DFT results

crystal	space group	system	method	E_form of a 5 nm particle from MLFF-relaxed slabs not re-relaxed in DFT [eV atom⁻¹]
tetragonal Zn3Pt4Mn	#139	-	r2SCAN, with faces that a learned potential relaxed and DFT didn't	-0.436
tetragonal CuAg2SbSe4	#121	-	r2SCAN+rVV10, with faces that a learned potential relaxed and DFT didn't	-0.057
monoclinic HgCu2SiTe2Se2	#5	-	r2SCAN+rVV10, with faces that a learned potential relaxed and DFT didn't	-0.127
orthorhombic calcium orthostannate (Ca2SnO4)	#55	-	r2SCAN, with faces that a learned potential relaxed and DFT didn't	-2.593
monoclinic CdCuAgSiSe4	#7	-	r2SCAN+rVV10, with faces that a learned potential relaxed and DFT didn't	-0.353
monoclinic Cu2Sr4O7	#14	-	r2SCAN+U, with faces that a learned potential relaxed and DFT didn't	-2.103
hexagonal GaNiHf	#189	-	r2SCAN, with faces that a learned potential relaxed and DFT didn't	-0.407
monoclinic Ti4PbCa3O12	#6	face: (1 0 -1)	r2SCAN, with faces that a learned potential relaxed and DFT didn't	-3.081
rock-salt tin antimonide	-	-	r2SCAN+rVV10, with faces that a learned potential relaxed and DFT didn't	0.122
tetragonal Ga3Ta5	#140	face: (0 0 1)	r2SCAN, with faces that a learned potential relaxed and DFT didn't	0.012
orthorhombic GaNiSc	#62	-	r2SCAN, with faces that a learned potential relaxed and DFT didn't	-0.466
orthorhombic CuSrO2	#63	-	r2SCAN, with faces that a learned potential relaxed and DFT didn't	-1.833